At the ωB97M-V//PBE0-D3(BJ) level, the gas-phase reaction SiMe3(OEt) → SiMe3 + OEt (remark: not checked against measurements) shows a DH_298 (bond dissociation enthalpy) of 492.9 kJ mol⁻¹, a Gibbs free energy of reaction at 298 K and 1 bar of 438 kJ mol⁻¹, a Gibbs free energy of reaction at 500 K and 1 bar of 398 kJ mol⁻¹ and a Gibbs free energy of reaction at 700 K and 1 bar of 359 kJ mol⁻¹.

At the ωB97M(2)//PBE0-D3(BJ) level, the gas-phase reaction GeMe3(CH2tBu) → GeMe3 + CH2tBu shows a DH_298 (bond dissociation enthalpy) of 330.3 kJ mol⁻¹.